Calculated properties

When an O atom (bonded to 3 In and 1 Ga; 2.80 Å from the defect) at an O vacancy (charge +2; the missing O was bonded to 1 In, 1 Ga and 1 Zn; nearest metals Zn at 2.1 Å, In at 2.5 Å, Ga at 3.0 Å, Ga at 3.1 Å and Ga at 3.5 Å) in amorphous InGaZnO4 (cooled at 270 K/ps) is calculated with r2SCAN meta-GGA (remark: such values missed their lab check; a learned potential made the glass; the sign means little, as η is near 1), the ¹⁷O NMR quadrupolar coupling parameter C_Q is -1.69 MHz and the asymmetry η_Q of the quadrupole coupling tensor is 0.97.